Computed values

Task: estimate the rev-vdW-DF2 result for the reaction CH3Br* → CH3* + Br* on Mo(321).
Answer: TS C···Br distance (bond cleavage) 2.33 angstrom, ν‡ (magnitude of the imaginary frequency, fixed slab) 223 cm⁻¹, transition-state net Bader charge of the adsorbate -0.30 e and ΔE_ZPE‡ for the forward reaction -0.05 eV